When vacancy-assisted Os migration in RhAl in Pm-3m (starting from Os_Al + V_Al, lowest-energy pair with Os moved to the Rh site) is calculated with optB86b-vdW on r2SCAN geometries (remark: not checked against measurements; the host rearranges differently round the pair and the lone vacancy), the solute–vacancy binding energy (positive = attractive) is 0.69 eV.
When vacancy-assisted Bi migration in Ta₂C in P-3m1 (substitutional on the Ta site, paired with V_Ta) is calculated with optB86b-vdW on r2SCAN geometries (remark: not checked against measurements), the solute–vacancy binding energy (positive = attractive) is 2.65 eV.
When vacancy-assisted Sb migration in TiAl₃ in I4/mmm (substitutional on the Al site, paired with V_Al) is calculated with r2SCAN (remark: not checked against measurements), the solute–vacancy binding energy (positive = attractive) is 0.42 eV.
We ran PBEsol on r2SCAN geometries on vacancy-assisted La migration in CoSi₂ in Fm-3m (substitutional on the Si site, paired with V_Si) (remark: not checked against measurements; a structure wasn't relaxed in its final electronic state; the host rearranges differently round the pair and the lone vacancy) and found that its solute–vacancy binding energy (positive = attractive) is 4.15 eV.
We ran r2SCAN on vacancy-assisted Ga migration in IrO₂ in P4₂/mnm (substitutional on the Ir site, paired with V_Ir) (remark: not checked against measurements) and found that its solute–vacancy binding energy (positive = attractive) is 0.00 eV.
When Au migration by the vacancy mechanism in RuTi in Pm-3m (on Ru's site, paired with a vacancy of Ru) is calculated with optB86b-vdW on r2SCAN geometries (remark: not checked against measurements), the solute–vacancy binding energy (positive = attractive) is 0.20 eV.
We ran optB86b-vdW on r2SCAN geometries on vacancy-assisted Re migration in TaB₂ in P6/mmm (substitutional on the Ta site, paired with V_Ta) (remark: not checked against measurements) and found that its solute–vacancy binding energy (positive = attractive) is 0.08 eV.
We ran optB86b-vdW on r2SCAN geometries on Rh migration by the vacancy mechanism in NbSi2 in P6222 (on Si's site, paired with a vacancy of Si) (remark: not checked against measurements) and found that its solute–vacancy binding energy (positive = attractive) is 0.56 eV.
We ran RPBE on r2SCAN geometries on vacancy-assisted Hf migration in OsAl in Pm-3m (starting from Hf_Os + V_Os, lowest-energy pair with Hf moved to the Al site) (remark: not checked against measurements; the host rearranges differently round the pair and the lone vacancy) and found that its solute–vacancy binding energy (positive = attractive) is 0.52 eV.
When vacancy-assisted Ir migration in RuSi in Pm-3m (substitutional on the Si site, paired with V_Si) is calculated with r2SCAN (remark: not checked against measurements), the solute–vacancy binding energy (positive = attractive) is 0.09 eV.
When vacancy-assisted Fe migration in Ti₅Si₃ in P6₃/mcm (substitutional on the Ti site, paired with V_Ti) is calculated with r2SCAN (remark: not checked against measurements), the solute–vacancy binding energy (positive = attractive) is 0.03 eV.
We ran r2SCAN on vacancy-assisted Rh migration in V₂N in P-31m (on the V sublattice, in a pair with one V vacancy) (remark: not checked against measurements) and found that its solute–vacancy binding energy (positive = attractive) is 0.49 eV.
We ran RPBE on r2SCAN geometries on vacancy-assisted Zn migration in V₂AlC in P6₃/mmc (substitutional on the Al site, paired with V_Al) (remark: not checked against measurements) and found that its solute–vacancy binding energy (positive = attractive) is -0.05 eV.
When vacancy-assisted Y migration in Nb₂N in P-31m (substitutional on the Nb site, paired with V_Nb) is calculated with optB86b-vdW on r2SCAN geometries (remark: not checked against measurements), the solute–vacancy binding energy (positive = attractive) is 0.14 eV.
We ran PBEsol on r2SCAN geometries on vacancy-assisted La migration in Ta₂N in P-31m (substitutional on the Ta site, paired with V_Ta) (remark: not checked against measurements) and found that its solute–vacancy binding energy (positive = attractive) is 1.04 eV.
We ran PBEsol on r2SCAN geometries on vacancy-assisted Li migration in Ni₂Al₃ in P-3m1 (substitutional on the Ni site, paired with V_Ni) (remark: not checked against measurements) and found that its solute–vacancy binding energy (positive = attractive) is 0.06 eV.
When vacancy-assisted Mg migration in ScAl in Pm-3m (substitutional on the Sc site, paired with V_Sc) is calculated with PBEsol on r2SCAN geometries (remark: not checked against measurements), the solute–vacancy binding energy (positive = attractive) is 0.04 eV.
We ran optB86b-vdW on r2SCAN geometries on vacancy-assisted Ag migration in NbC in Fm-3m (substitutional on the C site, paired with V_C) (remark: not checked against measurements) and found that its solute–vacancy binding energy (positive = attractive) is 0.01 eV.
We ran RPBE on r2SCAN geometries on vacancy-assisted Ge migration in WC in P-6m2 (substitutional on the C site, paired with V_C) (remark: not checked against measurements) and found that its solute–vacancy binding energy (positive = attractive) is 0.21 eV.
When vacancy-assisted Be migration in TiSi₂ in Fddd (Si-site substitutional–vacancy pair, vacancy also on the Si site, a shortest and c longest axis) is calculated with r2SCAN (remark: not checked against measurements), the solute–vacancy binding energy (positive = attractive) is 0.05 eV.
We ran optB86b-vdW on r2SCAN geometries on vacancy-assisted K migration in Ti₂AlN in P6₃/mmc (substitutional on the Al site, paired with V_Al) (remark: not checked against measurements) and found that its solute–vacancy binding energy (positive = attractive) is 0.67 eV.
We ran optB86b-vdW on r2SCAN geometries on vacancy-assisted K migration in TaSi₂ in P6₂22 (substitutional on the Si site, paired with V_Si) (remark: not checked against measurements) and found that its solute–vacancy binding energy (positive = attractive) is 1.88 eV.
We ran optB86b-vdW on r2SCAN geometries on vacancy-assisted Os migration in PtAl₂ in Fm-3m (substitutional on the Al site, paired with V_Al) (remark: not checked against measurements) and found that its solute–vacancy binding energy (positive = attractive) is 0.87 eV.
When vacancy-assisted Y migration in Nb₄N₃ in I4/mmm (substitutional on the Nb site, paired with V_Nb) is calculated with RPBE on r2SCAN geometries (remark: not checked against measurements), the solute–vacancy binding energy (positive = attractive) is 0.07 eV.
When Ga migration by the vacancy mechanism in W2C in P-31m (on W's site, paired with a vacancy of W) is calculated with RPBE on r2SCAN geometries (remark: not checked against measurements), the solute–vacancy binding energy (positive = attractive) is 0.73 eV.
When Co migration by the vacancy mechanism in TiSi in Pnma (on Si's site, paired with a vacancy of Si, axes b < c < a) is calculated with PBEsol on r2SCAN geometries (remark: not checked against measurements), the solute–vacancy binding energy (positive = attractive) is 0.32 eV.
When Ga migration by the vacancy mechanism in HfC in Fm-3m (on Hf's site, paired with a vacancy of Hf) is calculated with RPBE on r2SCAN geometries (remark: not checked against measurements; a lower resting form isn't counted), the solute–vacancy binding energy (positive = attractive) is 1.58 eV.
When vacancy-assisted Fe migration in Pd₂Si in P-62m (substitutional on the Pd site, paired with V_Pd) is calculated with RPBE on r2SCAN geometries (remark: not checked against measurements), the solute–vacancy binding energy (positive = attractive) is 0.03 eV.
We ran PBEsol on r2SCAN geometries on vacancy-assisted W migration in NbB₂ in P6/mmm (substitutional on the Nb site, paired with V_Nb) (remark: not checked against measurements) and found that its solute–vacancy binding energy (positive = attractive) is 0.17 eV.
When vacancy-assisted Hf migration in Al₃Sc in Pm-3m (starting from Hf_Al + V_Al, lowest-energy pair with Hf moved to the Sc site) is calculated with optB86b-vdW on r2SCAN geometries (remark: not checked against measurements; the host rearranges differently round the pair and the lone vacancy), the solute–vacancy binding energy (positive = attractive) is 0.29 eV.
When Cr migration by the vacancy mechanism in IrAl in Pm-3m (on Al's site, paired with a vacancy of Al) is calculated with RPBE on r2SCAN geometries (remark: not checked against measurements), the solute–vacancy binding energy (positive = attractive) is -0.08 eV.
We ran PBEsol on r2SCAN geometries on vacancy-assisted Zn migration in MoN in Pnma (replacing molybdenum, paired with a molybdenum vacancy, with b < c < a) (remark: not checked against measurements; the perfect host can distort, which makes this less sure; a structure wasn't relaxed in its final electronic state) and found that its solute–vacancy binding energy (positive = attractive) is 0.26 eV.